First-principles data

With DFT (PBE), we obtain for Mg2TeS (space group No. 115) (remark: without LO-TO splitting) a top zone-centre optical mode of 293 1/cm.
Calculations on ZrVSi2 (space group No. 47) (in the unit cell of TiVSi2) with PET-MAD-S 1.6 (machine-learned potential) (remark: without LO-TO splitting) yield a top zone-centre optical mode of 492 1/cm.